Relaxed structures from a DFT study of Ru substituting for Al at the coincidence interface of NiAl(110) with Si-terminated 3C-SiC(111)

They can include metastable forms and reference structures, such as a clean host or a free molecule. Learned potentials proposed many of the starting structures, and made any amorphous part.

A slab (Al59C56Ni60RuSi56, net moment 13.5 μB), relaxed in r2SCAN with the first 48 atoms held:
232
Lattice="0 8.0993 0 -14.3177 0 0 0 0 33.24" pbc="T T F"
Si -14.271 0.016 14.029
Si -2.995 0.574 14.04
Si -0.983 2.911 14
Si -4.018 3.498 13.998
Si -13.252 5.197 14.044
Si -1.98 5.768 14.022
Si -5.034 6.35 14.031
Si -8.126 6.944 14.022
Si -6.059 1.154 14.105
Si -9.154 1.729 14.142
Si -12.248 2.318 14.051
Si -7.07 4.089 14.058
Si -10.185 4.643 14.057
Si -11.228 7.547 14.056
C -2.678 2.324 14.635
C -5.705 2.917 14.592
C -0.622 4.632 14.622
C -3.672 5.217 14.618
C -12.92 6.954 14.571
C -1.64 7.537 14.625
C -4.682 0.003 14.721
C -10.888 1.192 14.744
C -13.958 1.771 14.692
C -8.787 3.513 14.713
C -11.867 4.051 14.686
C -6.752 5.821 14.674
C -9.829 6.373 14.699
C -7.776 0.564 14.789
Al -10.721 2.905 16.445
Ni -0.546 0.825 16.458
Ni -3.714 1.017 16.47
Al -13.605 2.851 16.503
Al -2.242 3.004 16.506
Al -5.167 3.062 16.527
Ni -9.293 4.966 16.465
Al -13.447 6.874 16.506
Al -2.092 6.977 16.52
Al -7.948 3.015 16.563
Ni -12.108 4.766 16.646
Ni -0.666 4.854 16.634
Ni -3.642 5.084 16.633
Ni -6.503 5.178 16.638
Al -10.624 6.894 16.598
Al -7.863 7.052 16.592
Al -5.022 7.127 16.579
Ni -11.882 0.852 16.651
Ni -6.678 0.978 16.685
Ni -9.283 0.918 16.761
Si -3.043 0.544 6.5
Si -6.114 1.128 6.512
Si -9.175 1.708 6.521
Si -12.237 2.283 6.515
Si -0.993 2.858 6.503
Si -4.07 3.438 6.506
Si -7.136 4.019 6.519
Si -10.193 4.599 6.524
Si -13.256 5.174 6.51
Si -2.016 5.751 6.498
Si -5.091 6.333 6.503
Si -8.154 6.916 6.517
Si -11.215 7.493 6.516
Si -14.284 8.064 6.504
C -7.809 0.558 7.125
C -10.873 1.135 7.126
C -13.941 1.709 7.106
C -2.697 2.288 7.099
C -5.767 2.869 7.12
C -8.83 3.448 7.134
C -11.892 4.025 7.123
C -0.644 4.603 7.098
C -3.719 5.183 7.098
C -6.787 5.764 7.114
C -9.85 6.344 7.125
C -12.915 6.918 7.112
C -1.67 7.494 7.097
C -4.743 8.076 7.104
Si -7.803 0.565 9.028
Si -10.869 1.142 9.028
Si -13.94 1.715 9.009
Si -2.695 2.295 9.003
Si -5.763 2.875 9.024
Si -8.824 3.454 9.037
Si -11.888 4.032 9.027
Si -0.64 4.611 9.002
Si -3.714 5.191 9.002
Si -6.781 5.771 9.017
Si -9.845 6.351 9.027
Si -12.912 6.924 9.015
Si -1.667 7.501 9.002
Si -4.737 8.082 9.008
C -12.569 0.569 9.634
C -1.327 1.146 9.613
C -4.396 1.723 9.628
C -13.592 3.457 9.622
C -2.342 4.041 9.605
C -5.414 4.623 9.625
C -8.479 5.201 9.642
C -11.542 5.778 9.64
C -0.294 6.355 9.62
C -3.367 6.933 9.616
C -6.436 7.513 9.634
C -9.501 8.096 9.649
C -7.46 2.303 9.66
C -10.522 2.88 9.659
Si -9.499 0.006 11.547
Si -12.573 0.575 11.53
Si -1.327 1.154 11.507
Si -4.392 1.73 11.529
Si -13.593 3.47 11.517
Si -2.339 4.053 11.498
Si -5.406 4.628 11.521
Si -8.472 5.2 11.536
Si -11.544 5.78 11.538
Si -0.29 6.361 11.52
Si -3.358 6.941 11.515
Si -6.425 7.522 11.53
Si -7.451 2.308 11.567
Si -10.519 2.886 11.561
C -14.276 0.018 12.13
C -3.024 0.584 12.137
C -0.978 2.896 12.111
C -4.033 3.478 12.106
C -13.239 5.202 12.132
C -1.99 5.793 12.116
C -5.059 6.376 12.135
C -8.129 6.952 12.147
C -6.089 1.149 12.18
C -9.153 1.736 12.214
C -12.23 2.316 12.158
C -7.105 4.06 12.154
C -10.169 4.632 12.162
C -11.192 7.53 12.16
Al -2.143 0.929 18.426
Ni -0.65 6.976 18.447
Al -13.551 0.883 18.493
Al -5.05 0.973 18.54
Ni -9.329 2.942 18.544
Ni -0.725 2.917 18.512
Ni -6.506 3.009 18.515
Ni -3.643 2.977 18.472
Al -2.145 4.975 18.541
Ni -12.101 6.947 18.514
Ni -3.562 7.025 18.526
Ni -12.129 2.878 18.554
Al -13.566 4.925 18.561
Al -10.694 4.94 18.577
Al -7.902 4.996 18.588
Al -5.043 5.018 18.585
Ni -9.273 7.007 18.623
Ni -6.459 7.057 18.623
Al -10.697 0.9 18.683
Al -7.894 0.954 18.705
Ni -3.554 0.915 20.489
Ni -0.715 0.933 20.471
Al -2.152 2.941 20.537
Al -13.594 6.997 20.547
Al -2.122 7.006 20.536
Ni -12.187 0.933 20.595
Ni -6.438 0.9 20.648
Al -13.606 2.939 20.561
Al -10.734 2.949 20.61
Al -5.011 2.949 20.562
Al -7.874 2.959 20.622
Ni -12.172 4.968 20.567
Ni -9.295 4.988 20.612
Ni -6.446 4.991 20.609
Ni -3.561 4.974 20.569
Ni -0.712 4.971 20.557
Al -10.741 6.99 20.623
Al -4.987 7.007 20.598
Ni -9.288 0.911 20.718
Al -7.868 6.996 20.667
Al -2.131 0.923 22.547
Al -13.631 0.924 22.577
Al -10.777 0.916 22.635
Al -4.955 0.914 22.591
Ni -12.201 2.949 22.629
Ni -9.356 2.945 22.625
Ni -6.364 2.938 22.599
Ni -3.545 2.952 22.599
Ni -0.718 2.953 22.607
Al -13.608 4.974 22.587
Al -10.761 4.985 22.609
Al -4.98 4.977 22.599
Al -2.13 4.969 22.585
Ni -12.21 7.009 22.621
Ni -3.536 6.988 22.616
Ni -0.717 6.991 22.587
Al -7.853 0.986 22.732
Al -7.864 4.912 22.696
Ni -9.299 7.008 22.665
Ni -6.423 6.995 22.657
Ni -12.218 0.918 24.629
Ni -6.323 0.893 24.643
Ni -3.527 0.918 24.605
Ni -0.721 0.918 24.594
Al -13.616 2.943 24.638
Al -10.747 2.947 24.635
Al -2.135 2.945 24.628
Al -4.993 2.95 24.62
Ni -12.208 4.966 24.621
Ni -9.386 4.994 24.628
Ni -6.345 5.006 24.632
Ni -3.534 4.975 24.619
Ni -0.713 4.966 24.613
Al -13.622 6.992 24.633
Al -2.12 6.994 24.629
Ni -9.396 0.894 24.652
Ru -7.857 2.944 24.706
Al -10.778 6.99 24.657
Al -7.864 6.996 24.657
Al -4.956 6.996 24.655
Al -7.862 0.965 26.62
Ni -12.205 2.939 26.563
Ni -9.446 2.94 26.579
Ni -6.275 2.941 26.584
Ni -3.539 2.946 26.553
Ni -0.717 2.944 26.557
Al -7.867 4.921 26.62
Ni -12.221 6.992 26.571
Ni -9.317 6.993 26.553
Ni -6.414 6.996 26.556
Ni -3.516 6.991 26.571
Ni -0.712 6.99 26.566
Al -2.121 0.925 26.747
Al -2.122 4.961 26.75
Al -13.628 0.923 26.753
Al -10.782 0.903 26.772
Al -4.948 0.903 26.77
Al -13.617 4.961 26.75
Al -10.776 4.981 26.765
Al -4.959 4.983 26.767

A slab (Al59C56Ni60RuSi56, net moment 11.4 μB), relaxed in r2SCAN with the first 48 atoms held:
232
Lattice="0 8.0993 0 -14.3177 0 0 0 0 33.24" pbc="T T F"
Si -14.271 0.016 14.029
Si -2.995 0.574 14.04
Si -0.983 2.911 14
Si -4.018 3.498 13.998
Si -13.252 5.197 14.044
Si -1.98 5.768 14.022
Si -5.034 6.35 14.031
Si -8.126 6.944 14.022
Si -6.059 1.154 14.105
Si -9.154 1.729 14.142
Si -12.248 2.318 14.051
Si -7.07 4.089 14.058
Si -10.185 4.643 14.057
Si -11.228 7.547 14.056
C -2.678 2.324 14.635
C -5.705 2.917 14.592
C -0.622 4.632 14.622
C -3.672 5.217 14.618
C -12.92 6.954 14.571
C -1.64 7.537 14.625
C -4.682 0.003 14.721
C -10.888 1.192 14.744
C -13.958 1.771 14.692
C -8.787 3.513 14.713
C -11.867 4.051 14.686
C -6.752 5.821 14.674
C -9.829 6.373 14.699
C -7.776 0.564 14.789
Al -10.721 2.905 16.445
Ni -0.546 0.825 16.458
Ni -3.714 1.017 16.47
Al -13.605 2.851 16.503
Al -2.242 3.004 16.506
Al -5.167 3.062 16.527
Ni -9.293 4.966 16.465
Al -13.447 6.874 16.506
Al -2.092 6.977 16.52
Al -7.948 3.015 16.563
Ni -12.108 4.766 16.646
Ni -0.666 4.854 16.634
Ni -3.642 5.084 16.633
Ni -6.503 5.178 16.638
Al -10.624 6.894 16.598
Al -7.863 7.052 16.592
Al -5.022 7.127 16.579
Ni -11.882 0.852 16.651
Ni -6.678 0.978 16.685
Ni -9.283 0.918 16.761
Ru -4.75 8.084 5.043
Si -9.179 1.714 6.507
Si -12.236 2.287 6.501
Si -0.986 2.857 6.484
Si -4.076 3.42 6.478
Si -7.142 4.011 6.503
Si -10.195 4.601 6.51
Si -13.256 5.176 6.492
Si -2.02 5.752 6.467
Si -8.15 6.916 6.491
Si -11.215 7.495 6.501
Si -14.278 8.07 6.486
Si -3.081 0.53 6.56
Si -6.083 1.098 6.576
Si -5.082 6.367 6.557
C -7.802 0.561 7.103
C -10.871 1.137 7.119
C -13.939 1.712 7.101
C -2.697 2.281 7.08
C -5.771 2.859 7.105
C -8.831 3.451 7.129
C -11.892 4.029 7.116
C -0.65 4.606 7.083
C -3.727 5.175 7.067
C -6.78 5.76 7.091
C -9.844 6.347 7.111
C -12.916 6.92 7.104
C -1.676 7.5 7.073
C -4.741 8.069 7.255
Si -7.803 0.566 9.026
Si -10.87 1.144 9.02
Si -13.938 1.717 9.002
Si -2.695 2.293 9.001
Si -5.765 2.872 9.025
Si -8.827 3.454 9.031
Si -11.889 4.034 9.018
Si -0.64 4.612 8.988
Si -3.715 5.188 8.994
Si -6.781 5.771 9.013
Si -9.845 6.353 9.016
Si -12.911 6.926 9.006
Si -1.667 7.502 8.997
Si -4.737 8.081 9.088
C -12.569 0.57 9.628
C -1.327 1.145 9.606
C -4.394 1.73 9.645
C -13.593 3.46 9.614
C -2.344 4.04 9.591
C -5.414 4.621 9.615
C -8.477 5.202 9.632
C -11.541 5.78 9.631
C -0.296 6.355 9.608
C -3.361 6.925 9.629
C -6.444 7.509 9.649
C -9.5 8.097 9.639
C -7.46 2.303 9.654
C -10.523 2.882 9.652
Si -9.5 0.006 11.544
Si -12.573 0.576 11.526
Si -1.327 1.153 11.506
Si -4.39 1.735 11.542
Si -13.593 3.472 11.512
Si -2.338 4.053 11.494
Si -5.406 4.628 11.521
Si -8.473 5.2 11.533
Si -11.543 5.781 11.533
Si -0.289 6.361 11.516
Si -3.352 6.935 11.526
Si -6.432 7.52 11.543
Si -7.453 2.308 11.567
Si -10.52 2.887 11.557
C -14.276 0.018 12.125
C -3.023 0.583 12.136
C -0.979 2.897 12.105
C -4.031 3.483 12.105
C -7.105 4.06 12.148
C -13.238 5.203 12.126
C -1.985 5.789 12.115
C -5.06 6.375 12.133
C -8.134 6.951 12.148
C -6.09 1.149 12.179
C -9.154 1.736 12.21
C -12.231 2.317 12.154
C -10.169 4.632 12.156
C -11.193 7.531 12.154
Al -2.145 0.928 18.437
Ni -0.654 6.973 18.448
Al -13.558 0.882 18.499
Al -5.041 0.972 18.54
Ni -9.328 2.939 18.549
Ni -0.73 2.918 18.511
Ni -6.503 3.003 18.518
Ni -3.64 2.975 18.47
Al -2.147 4.975 18.547
Ni -12.103 6.946 18.513
Ni -3.56 7.026 18.527
Ni -12.135 2.876 18.552
Al -13.571 4.925 18.566
Al -10.699 4.937 18.571
Al -7.899 4.995 18.582
Al -5.036 5.017 18.58
Ni -9.273 7.006 18.612
Ni -6.452 7.058 18.614
Al -10.701 0.899 18.679
Al -7.89 0.951 18.703
Ni -3.565 0.916 20.518
Ni -0.721 0.934 20.488
Al -2.16 2.939 20.545
Al -2.128 7.006 20.548
Ni -12.185 0.933 20.599
Ni -6.419 0.907 20.64
Al -13.609 2.938 20.564
Al -10.732 2.947 20.611
Al -5.013 2.947 20.571
Al -7.867 2.956 20.616
Ni -12.169 4.962 20.573
Ni -9.302 4.976 20.586
Ni -6.431 4.983 20.59
Ni -3.572 4.971 20.58
Ni -0.717 4.968 20.566
Al -13.597 6.995 20.553
Al -10.74 6.987 20.616
Al -7.863 6.995 20.648
Al -4.987 7.006 20.599
Ni -9.297 0.919 20.703
Al -13.628 0.921 22.578
Al -10.762 0.922 22.635
Al -4.977 0.92 22.631
Al -2.153 0.92 22.575
Ni -12.188 2.947 22.628
Ni -9.303 2.93 22.64
Ni -6.407 2.933 22.639
Ni -3.572 2.947 22.616
Ni -0.722 2.95 22.61
Al -13.605 4.974 22.59
Al -10.739 4.972 22.607
Al -7.868 4.967 22.609
Al -4.999 4.966 22.613
Al -2.14 4.971 22.585
Ni -12.19 7.006 22.621
Ni -3.569 6.991 22.633
Ni -0.72 6.991 22.598
Al -7.83 0.92 22.671
Ni -9.308 7.01 22.656
Ni -6.405 6.994 22.664
Ni -12.197 0.922 24.618
Ni -9.316 0.919 24.628
Ni -0.714 0.922 24.591
Al -13.609 2.946 24.632
Al -10.747 2.947 24.641
Al -7.872 2.946 24.633
Al -2.135 2.943 24.617
Ni -12.181 4.964 24.61
Ni -9.305 4.971 24.611
Ni -6.435 4.976 24.6
Ni -3.557 4.973 24.595
Ni -0.718 4.964 24.612
Al -13.609 6.991 24.627
Al -10.753 6.992 24.643
Al -7.875 6.995 24.643
Al -2.127 6.996 24.618
Ni -6.395 0.919 24.697
Ni -3.571 0.921 24.66
Al -4.995 2.936 24.689
Al -4.99 7.007 24.702
Ni -9.321 2.941 26.548
Ni -0.703 2.945 26.549
Ni -6.528 2.981 26.539
Ni -3.471 2.977 26.535
Ni -12.183 6.993 26.549
Ni -6.528 6.962 26.548
Ni -3.463 6.96 26.539
Ni -0.698 6.992 26.549
Ni -12.18 2.942 26.55
Ni -9.325 6.998 26.553
Al -13.606 0.919 26.739
Al -10.753 0.92 26.735
Al -7.887 0.922 26.726
Al -2.119 0.92 26.72
Al -13.599 4.968 26.736
Al -10.743 4.969 26.733
Al -7.887 4.97 26.745
Al -5 4.97 26.696
Al -2.128 4.968 26.745

A slab (Al59C56Ni60RuSi56, net moment 16.1 μB), relaxed in r2SCAN with the first 48 atoms held:
232
Lattice="0 8.0993 0 -14.3177 0 0 0 0 33.24" pbc="T T F"
Si -14.271 0.016 14.029
Si -2.995 0.574 14.04
Si -0.983 2.911 14
Si -4.018 3.498 13.998
Si -13.252 5.197 14.044
Si -1.98 5.768 14.022
Si -5.034 6.35 14.031
Si -8.126 6.944 14.022
Si -6.059 1.154 14.105
Si -9.154 1.729 14.142
Si -12.248 2.318 14.051
Si -7.07 4.089 14.058
Si -10.185 4.643 14.057
Si -11.228 7.547 14.056
C -2.678 2.324 14.635
C -5.705 2.917 14.592
C -0.622 4.632 14.622
C -3.672 5.217 14.618
C -12.92 6.954 14.571
C -1.64 7.537 14.625
C -4.682 0.003 14.721
C -10.888 1.192 14.744
C -13.958 1.771 14.692
C -8.787 3.513 14.713
C -11.867 4.051 14.686
C -6.752 5.821 14.674
C -9.829 6.373 14.699
C -7.776 0.564 14.789
Al -10.721 2.905 16.445
Ni -0.546 0.825 16.458
Ni -3.714 1.017 16.47
Al -13.605 2.851 16.503
Al -2.242 3.004 16.506
Al -5.167 3.062 16.527
Ni -9.293 4.966 16.465
Al -13.447 6.874 16.506
Al -2.092 6.977 16.52
Al -7.948 3.015 16.563
Ni -12.108 4.766 16.646
Ni -0.666 4.854 16.634
Ni -3.642 5.084 16.633
Ni -6.503 5.178 16.638
Al -10.624 6.894 16.598
Al -7.863 7.052 16.592
Al -5.022 7.127 16.579
Ni -11.882 0.852 16.651
Ni -6.678 0.978 16.685
Ni -9.283 0.918 16.761
Si -3.042 0.544 6.5
Si -6.113 1.128 6.512
Si -9.175 1.708 6.521
Si -12.237 2.284 6.515
Si -0.993 2.858 6.503
Si -4.07 3.438 6.506
Si -7.136 4.019 6.519
Si -10.193 4.599 6.524
Si -13.256 5.174 6.51
Si -2.016 5.751 6.498
Si -5.09 6.333 6.503
Si -8.154 6.916 6.517
Si -11.215 7.493 6.516
Si -14.284 8.065 6.504
C -7.809 0.558 7.125
C -10.872 1.135 7.125
C -13.941 1.709 7.105
C -2.697 2.289 7.098
C -5.767 2.869 7.119
C -8.83 3.448 7.134
C -11.891 4.025 7.123
C -0.644 4.603 7.098
C -3.719 5.183 7.097
C -6.787 5.764 7.114
C -9.85 6.344 7.125
C -12.915 6.918 7.111
C -1.67 7.495 7.097
C -4.742 8.076 7.104
Si -7.803 0.566 9.028
Si -10.869 1.142 9.027
Si -13.94 1.716 9.009
Si -2.695 2.296 9.003
Si -5.763 2.875 9.024
Si -8.824 3.454 9.037
Si -11.888 4.032 9.027
Si -0.64 4.611 9.002
Si -3.714 5.191 9.002
Si -6.781 5.771 9.017
Si -9.845 6.351 9.027
Si -12.912 6.924 9.015
Si -1.667 7.501 9.002
Si -4.737 8.082 9.008
C -12.569 0.569 9.634
C -1.327 1.146 9.613
C -4.396 1.723 9.628
C -13.592 3.458 9.622
C -2.342 4.041 9.604
C -5.414 4.623 9.625
C -8.479 5.201 9.642
C -11.542 5.778 9.639
C -0.294 6.355 9.619
C -3.367 6.933 9.616
C -6.436 7.513 9.633
C -9.501 8.096 9.649
C -7.46 2.303 9.659
C -10.522 2.88 9.658
Si -9.499 0.006 11.547
Si -12.573 0.575 11.53
Si -1.327 1.154 11.507
Si -4.392 1.73 11.529
Si -13.593 3.47 11.516
Si -2.339 4.053 11.498
Si -5.406 4.628 11.521
Si -8.472 5.2 11.536
Si -11.544 5.78 11.538
Si -0.29 6.361 11.52
Si -3.358 6.941 11.515
Si -6.425 7.522 11.53
Si -7.451 2.308 11.567
Si -10.519 2.886 11.561
C -14.276 0.018 12.129
C -3.024 0.584 12.137
C -0.978 2.897 12.111
C -4.033 3.478 12.105
C -13.238 5.202 12.132
C -1.989 5.793 12.116
C -5.059 6.376 12.135
C -8.129 6.952 12.147
C -6.089 1.149 12.18
C -9.153 1.736 12.214
C -12.23 2.316 12.158
C -7.105 4.06 12.153
C -10.169 4.632 12.162
C -11.192 7.53 12.159
Al -2.14 0.928 18.434
Al -13.555 0.882 18.502
Al -5.04 0.973 18.535
Ni -0.726 2.916 18.516
Ni -6.507 3.006 18.52
Ni -3.636 2.978 18.471
Al -2.144 4.975 18.548
Ni -12.105 6.944 18.513
Ni -3.556 7.024 18.528
Ni -0.65 6.974 18.451
Ni -12.136 2.877 18.554
Ni -9.332 2.939 18.553
Al -13.568 4.924 18.567
Al -10.702 4.937 18.572
Al -7.903 4.996 18.581
Al -5.036 5.017 18.579
Ni -9.277 7.007 18.616
Ni -6.455 7.057 18.614
Al -10.706 0.899 18.681
Al -7.896 0.951 18.699
Ni -3.558 0.916 20.498
Ni -0.715 0.934 20.494
Al -2.154 2.939 20.546
Al -2.123 7.007 20.548
Ni -12.183 0.934 20.612
Ni -6.422 0.91 20.622
Al -13.604 2.938 20.57
Al -10.737 2.948 20.616
Al -7.873 2.956 20.616
Al -5.011 2.95 20.566
Ni -12.169 4.964 20.577
Ni -9.307 4.977 20.589
Ni -6.437 4.983 20.588
Ni -3.566 4.972 20.579
Ni -0.711 4.968 20.572
Al -13.592 6.996 20.558
Al -10.744 6.987 20.621
Al -7.868 6.997 20.648
Al -4.986 7.005 20.593
Ni -9.306 0.919 20.703
Al -13.627 0.921 22.599
Al -4.974 0.922 22.59
Al -2.146 0.921 22.568
Ni -12.187 2.947 22.641
Ni -9.31 2.933 22.645
Ni -6.412 2.941 22.628
Ni -3.566 2.957 22.607
Ni -0.715 2.95 22.616
Al -13.599 4.974 22.599
Al -10.743 4.972 22.615
Al -7.871 4.968 22.613
Al -4.998 4.967 22.608
Al -2.135 4.971 22.589
Ni -12.188 7.007 22.633
Ni -3.563 6.984 22.624
Ni -0.713 6.992 22.602
Al -10.756 0.923 22.654
Al -7.843 0.922 22.655
Ni -9.312 7.009 22.662
Ni -6.41 6.989 22.652
Ni -12.193 0.921 24.636
Ni -6.402 0.918 24.641
Ni -3.57 0.919 24.616
Ni -0.737 0.922 24.622
Al -13.609 2.939 24.648
Al -4.993 2.949 24.649
Al -2.141 2.946 24.623
Al -7.864 2.951 24.639
Ni -12.18 4.964 24.627
Ni -9.314 4.971 24.618
Ni -6.437 4.976 24.609
Ni -3.551 4.973 24.607
Ni -0.707 4.963 24.619
Al -13.608 6.996 24.642
Al -2.132 6.991 24.625
Ni -9.288 0.918 24.661
Al -10.744 2.941 24.656
Al -10.75 6.997 24.658
Al -7.867 6.99 24.651
Al -4.989 6.993 24.662
Ni -12.178 2.94 26.565
Ni -9.299 2.935 26.555
Ni -0.723 2.941 26.555
Ni -6.446 2.97 26.558
Ni -3.546 2.973 26.555
Ni -12.182 6.993 26.564
Ni -9.305 7 26.561
Ni -6.447 6.967 26.566
Ni -3.537 6.966 26.562
Ni -0.716 6.995 26.554
Al -13.614 0.919 26.744
Al -10.743 0.918 26.744
Ru -4.989 0.918 26.73
Al -10.738 4.967 26.747
Al -7.875 4.967 26.735
Al -5 4.969 26.715
Al -2.133 4.968 26.739
Al -7.811 0.919 26.768
Al -2.188 0.921 26.765
Al -13.601 4.967 26.75
